First-principles data

[AM05] cubic perovskite CoO3Sr in Pm-3m, no. 221, ferromagnetic (111) sheets with alternating magnetization (remark: doubtful: it includes the strain energy of another functional's geometry): energy relative to the ferromagnetically initialized state = 326.7 meV per Co atom
[DFT (PBEsol)] Co3Zn2 in R-3m, no spin (remark: doubtful: it includes the strain energy of another functional's geometry): energy relative to the ferromagnetically initialized state = 92.28 meV per Co atom